DFT results

1. monoclinic Gd2TiO5 (C2/c, no. 15): HSE06 hybrid DFT ΔHf -3.4 eV per atom
2. trigonal MnCrTiO7 (P-3, no. 147): r2SCAN+U+rVV10 ΔHf -2.1 eV per atom
3. tetragonal ZrSn2 (I4/mcm, no. 140): r2SCAN meta-GGA ΔHf -0.3 eV per atom
4. trigonal Al2SiS2 (P-3m1, no. 164): r2SCAN+D4 ΔHf -0.8 eV per atom
5. monoclinic SrNiO2 (C2/c, no. 15): r2SCAN meta-GGA ΔHf -2.1 eV per atom
6. monoclinic PbIn16Se7S16 (C2, no. 5): HSE06 hybrid DFT ΔHf -0.6 eV per atom
7. triclinic Mg2PdO4 (P1, no. 1): r2SCAN meta-GGA ΔHf -1.9 eV per atom
8. orthorhombic NaBa3Ge4 (Pmmn, no. 59): r2SCAN meta-GGA ΔHf -0.6 eV per atom